Computed values

* TiCr2Ni9 (P4/mmm): GGA-PBEsol bulk modulus 222 GPa
* Ruddlesden–Popper Sr<sub>3</sub>V<sub>2</sub>O<sub>7</sub> (No. 139): spin-polarised G0W0 from HSE06 (with PBEsol+U's spin-orbit coupling added) splitting of the conduction edge between the spins by G0W0 from HSE06 with spin-orbit coupling 0.00 eV, band gap by G0W0 from HSE06 with spin-orbit coupling 2.26 eV, margin from the conduction edge up to the lowest empty d level by G0W0 from HSE06 with spin-orbit coupling 0.00 eV
* CuZn<sub>2</sub>GaTe<sub>4</sub> (No. 121): a learned potential, Reuss's bound at 300 K, on a structure that the potential relaxed and DFT didn't Reuss bulk modulus at 300 K by a learned potential 52.7 GPa
* ThGeSe (No. 139): the RPA on the volume (on r2SCAN's orbitals) volume by the RPA 23.82 Å³ per atom